DFT results

We ran GAM on tetragonal NbFeBC (P4/nmm, #129) and found that its total magnetic moment per atom is 0.49 Bohr magnetons per atom.

We ran DFT (LDA) on CoNiMn2 (P-6m2) (on the lattice of CoNiPt2) and found that its total magnetic moment per atom is 2.29 Bohr magnetons per atom.